| Compound | System | Method | Remark | ⁷¹Ga QCC (C_Q) [MHz] |
|---|---|---|---|---|
| amorphous InGaZnO4 generated with a cooling rate of 270 K/ps | Ga atom (bonded to 5 O at 1.82 to 2.02 Å), defect-free, melt-quenched sample 7 | HSE06 on r²SCAN geometries | such values missed their lab check; a learned potential made the glass | -11.6 |